| Crystal | System | Theory | Remark | l = 0 component of the spin population in the atom's PAW augmentation sphere [electrons] | p spin population ρ_p inside the atom's PAW sphere [electrons] | d component of the site-projected spin magnetisation (PAW sphere) [electrons] |
|---|---|---|---|---|---|---|
| amorphous InGaZnO4 | Ga atom (neighbours O at 1.82, 1.86 and 1.89 Å; nearest metal Ga at 3.19 Å; 1.73 Å from the defect) with the most spin in its sphere at an O vacancy (charge +1; the missing O was bonded to 1 In, 1 Ga and 1 Zn; nearest metals Ga at 1.7 Å, Zn at 2.1 Å, In at 2.4 Å, Zn at 3.0 Å and Ga at 3.5 Å) | LAK on r2SCAN geometries | a learned potential made the glass; this form is never the stable one in HSE06 | 0.112 | 0.113 | 0.002 |